C7H6FNO4 (C2/c) was studied in HSE06 hybrid DFT, where its calculated least direct gap equals 4.88 eV and its calculated band gap with spin-orbit coupling equals 4.82 eV.